Calculated properties

ZrHg2In [P4/mmm]
functional: r²SCAN
field gradient Vzz (Zr): 0.32 ×10²¹ V/m²
field gradient's asymmetry (Zr): 0.00
quadrupole coupling size (Zr): 1.35 MHz
highest NQR line (Zr): 0.404 MHz
field gradient Vzz (In): 18.2 ×10²¹ V/m²
field gradient's asymmetry (In): 0.00